Crystal  Symmetry  Case  Functional  Result  experiment
tetragonal InAg2BTe4  I-4  -  r²SCAN  density 6.08 g/cm³; energy above competing phases 100 meV/atom; cohesive energy 3.03 eV/atom  -
tetragonal TcGe2  I4/mmm  -  PBEsol  density 9.26 g/cm³; energy above competing phases 163 meV/atom; states at Fermi level 0.64 per eV per atom  -
orthorhombic WCrFe2N4  Cmcm  -  r²SCAN  lead of parallel spins over the best other order -222 meV per magnetic atom  -
rhombohedral GaCdAsSe  R3m  -  r2SCAN+rVV10  density 5.55 g/cm³; energy above competing phases 44 meV/atom; cohesive energy 3.07 eV/atom  -
rhombohedral Ta5Se8  R3m  -  r2SCAN+rVV10  density 9.54 g/cm³; energy above competing phases 43 meV/atom; cohesive energy 5.74 eV/atom  -
triclinic V3NbRh4O16  P1  -  r2SCAN+U  density 6.01 g/cm³; energy above competing phases 18 meV/atom  -
tetragonal SnFe2S4(100) surface  P-42m  -  r²SCAN  surface energy 0.50 J/m²  -
tetragonal KHf4C2N4F13  P-42_1m  -  r²SCAN  formation energy -2.96 eV per atom  -
Ta3Si2N6  P63/mmc  -  r²SCAN  volume 10.8 Å³ per atom  -
rhombohedral Be4Hf3C5  R-3m  -  r²SCAN  resistivity at 300 K 18.4 μΩ cm  -
hexagonal GaInO3  P6_3/mmc  temperature: 300  r²SCAN  lattice thermal conductivity in its best direction at 300 K by the Boltzmann equation in r2SCAN 24.59 W/(m K); mean lattice thermal conductivity with one isotope of each element at 300 K by the Boltzmann equation in r2SCAN 23.85 W/(m K); share of the heat-carrying phonons' scattering that is by four-phonon collisions at 300 K by the Boltzmann equation in r2SCAN 3.8 %; free path beyond which half of the heat is carried at 300 K by the Boltzmann equation in r2SCAN 114.7 nm; lattice thermal conductivity along a at 300 K by the Boltzmann equation in r2SCAN 24.59 W/(m K); lattice thermal conductivity along b at 300 K by the Boltzmann equation in r2SCAN 24.59 W/(m K)  -
cubic NaCs2SbF6  Fm-3m  -  r²SCAN  density 4.66 g/cm³; energy above competing phases 64 meV/atom; cohesive energy 3.82 eV/atom  -
rhombohedral Be4ZnTe4Se  R3m  -  HSE06  calculated least direct gap 2.78 eV; calculated band gap with spin-orbit coupling 2.48 eV; density 5.09 g/cm³; energy above competing phases 30 meV/atom  -
orthorhombic WRbSbO6  Ima2  -  HSE06  calculated band gap 4.41 eV  -
tetragonal ordered Mg0.5Cd0.5In  P4/mmm  -  r2SCAN+rVV10  shear modulus 11 GPa; Young's modulus 30 GPa  -
TaVO5  P4/n  -  r2SCAN+U, of the electrons alone, at long wavelengths  birefringence 0.235; refractive index 2.228  -
hexagonal copper aluminum oxide  P6_3/mmc  temperature: 300  Boltzmann equation in PET-MAD, on a structure that the potential relaxed and DFT didn't  mean lattice thermal conductivity at 300 K by the Boltzmann equation in a learned potential 57.42 W/(m K); lattice thermal conductivity in its best direction at 300 K by the Boltzmann equation in a learned potential 64.45 W/(m K); lattice thermal conductivity in its worst direction at 300 K by the Boltzmann equation in a learned potential 53.91 W/(m K); ratio of the best direction's lattice thermal conductivity to the worst's at 300 K by the Boltzmann equation in a learned potential 1.20; mean lattice thermal conductivity with one isotope of each element at 300 K by the Boltzmann equation in a learned potential 58.86 W/(m K); mean width of the phonons, as a share of their frequency, at 300 K by the Boltzmann equation in a learned potential 1.18 %  CuAlO2 (delafossite, R-3m): thermal conductivity = 3.5 W/(m K) (298 K)
rhombohedral Be8CuNi4  R-3m  -  r²SCAN  shear modulus 76 GPa; Young's modulus 199 GPa  -
tetragonal Sn4S5(110) surface  I4/m  -  r²SCAN  surface energy 0.14 J/m²  -
cubic osmium monosilicide  P2_13  -  a learned potential, quasi-harmonic to first order, on a structure that the potential relaxed and DFT didn't  thermal expansion along c at 300 K by a learned potential 4.7 10⁻⁶/K  -
hexagonal SnKSb  P6_3mc  temperature: 600, carriers: electrons, doping: 19  phonons at Γ and the response to a field (r2SCAN+rVV10)  static permittivity, as AMSET was given it 11.9; polar phonon's effective energy 17 meV  -
ScHfTiN3  P3m1  spin-orbit: if heavy  Ziman's formula (on r2SCAN's electron-phonon coupling, with PBEsol's spin-orbit correction)  rise of the phonon-limited resistivity with temperature at 300 K in r2SCAN, with any correction for spin-orbit coupling 0.436 % per K  -
HfGeBr4Cl2  P1  -  r²SCAN  density 4.17 g/cm³; energy above competing phases 11 meV/atom; cohesive energy 3.65 eV/atom  -
CsTi3Te3  P63/m  -  a learned potential, on a structure that the potential relaxed and DFT didn't  volume by a learned potential, on a structure that it relaxed and DFT didn't 30.02 Å³ per atom; formation energy by a learned potential, on a structure that it relaxed and DFT didn't -0.794 eV per atom; energy above rivals by a learned potential, on a structure that it relaxed and DFT didn't 72 meV per atom  -